Compound & Functional & Remark & Reaction enthalpy at 298 K [kJ/mol] \\
\hline
the gas-phase reaction SiClI3 → SiClI + I2 & rev-vdW-DF2//PBE0-D3(BJ) & not checked against measurements & 247.4 \\